Simulation summary

Crystal  Symmetry  Case  Method  Remark  Result
hexagonal La2O3  -  Sr-on-La substitution, N↑ − N↓ equivalent to 1 μB at q = 0 and 0 μB at q = -1  DD-r²SCAN  the same atoms are lower as another defect  mass-weighted displacement ΔQ between the charge states (0/-1) 3.60 amu^½ Å; largest displacement of an atom between the charge states (0/-1) 0.12 Å
amorphous multicomponent oxide with In, Ga and Zn cations in a mole ratio of 1:4:1  -  In atom (bonded to 5 O at 2.11 to 2.22 Å), defect-free, melt-quenched sample 7  LAK on r²SCAN geometries  such values missed their lab check, which had only other elements; a learned potential made the glass  quadrupole coupling C_Q of ¹¹⁵In 259 MHz
initially clean Al(100) with 0.8 F atoms added per nm²  -  recoil ejection of Al from the surface, single MD trajectory, 4.996 eV outward normal recoil of Al (8 Al-Al, 1 Al-F surface bonds, depth 1.16 Å below the top atom), cell area 1.27 nm², 0 K  r²SCAN molecular dynamics  -  force pulling the Al back (at 81.45 fs) 0.88 eV/Å; force pulling the Al back (at 102.83 fs) 0.68 eV/Å; force pulling the Al back (at 125.72 fs) 0.33 eV/Å
β-Si3N4  P63/m  Bi on Si's site, charge -1, Bi relaxed off the site, like an interstitial beside a vacancy, no free-carrier scattering, 1e20 defects/cm³, averaged over directions  PBEsol (partly with r²SCAN force constants) + T-matrix and Boltzmann transport  the same calculation in r2SCAN missed its lab check on dopants that give free carriers; the defect's scattering is probably a little low; this method makes the pure crystal's conductivity far too high  lattice thermal conductivity at 300 K (with only the defect's force-constant change) 71.8 W/(m K)
ZnSe  -  Nb-on-Zn substitution  r²SCAN with HSE06 band edges  -  zero phonon line (electron capture at charge +2) 1.94 eV; relaxation energy (electron capture at charge +2) 0.30 eV; mean phonon energy (electron capture at charge +2) 25 meV; lower bound on the Huang Rhys factor (electron capture at charge +2) 12.4; classical barrier to nonradiative capture (electron capture at charge +2) 2.18 eV; emission width at 300 K (electron capture at charge +2) 0.31 eV
amorphous In-Zn-O with In:Zn = 2:1  -  O atom (neighbours Zn at 1.97 Å (which has 4 O), Zn at 1.98 Å (4 O), In at 2.06 Å (4 O), In at 2.35 Å (6 O)), defect-free, melt-quenched sample 5  r²SCAN ΔSCF  not checked against measurements; a learned potential made the glass  core-level O 1s binding-energy shift (relative to its element's mean in the defect-free film) 0.28 eV
NO_ads on iridium (100)  -  -  optB88-vdW//rev-vdW-DF2  the same calculation in rev-vdW-DF2 missed its lab check  adsorption energy (negative if bound) -2.54 eV; formation energy (against NH3(g), H2O(g) and H2(g)) 1.55 eV
aqueous conversion of [Ru(C2H4NO2)(OH)3(H2O)] (octahedral, triplet, ligand bound by 1 amine N and 1 carboxyl O) to [Ru(C2H4NO2)(OH)3(H2O)2] (octahedral, singlet, ligand bound by 1 amine N)  -  balanced by liquid water; ligand, in any protonation state: glycinate  PBE0-D3(BJ)/SMD//B3LYP-D4 with no outer waters  not checked against measurements  standard Gibbs energy change at 25 °C 55.4 kJ/mol
Al substituting for Cu at the coincidence interface of Al-terminated θ-CuAl2(001) with Ta-terminated WC-type TaN(0001)  -  one antisite atom per 1.08 nm², matched at 3:15 surface cells, rotated by 15°, TaN strained by 0.1% and -3.7%  DFT (r2SCAN)  not checked against measurements; an idealized interface, with no sites tried inside the TaN; the fracture surfaces are metastable; may depend strongly on the coverage; the host has moments that may be an artifact; the conductor would break within itself first  free-surface segregation energy from a substitutional site in bulk CuAl2 (negative if bound) (antisite atom on the CuAl2 fracture surface) -1.04 eV
reaction MoCp2Cl2* → Mo(cyclo[CCHCHCHCH])CpCl2* + H* on Mo(110) precovered with 1.7 (Cp) per nm²  -  in-plane cell area 1.75 nm²  harmonic transition-state theory on optB88-vdW//rev-vdW-DF2  the same calculation in rev-vdW-DF2 missed its lab check on clean surfaces' barriers; the barrier may be too low, as DFT didn't follow the whole path; any barrier to entering the layer is left out; may be too fast, as any rise to the separated fragments isn't counted  log10 of the reaction probability per collision from the gas (300 °C, if the layer doesn't block it) 0.0
hafnon (HfSiO4)  -  N-on-O substitution, N↑ − N↓ equivalent to 1 μB at q = 0 and 0 μB at q = -1  DD-r²SCAN  from an extrapolated curve; such barriers missed their lab check, and real ones can be far lower  classical capture barrier from the configuration-coordinate curves (hole capture at charge -1) 0.94 eV
NiGe  Pnma  MnP-type structure, axes b < a < c, in tension along [100], other stresses relaxed  DFT (r2SCAN)  -  transverse strain (along [010], at 26.2% tensile strain) -17.3 %; transverse strain (along [010], at 27.5% tensile strain) -17.7 %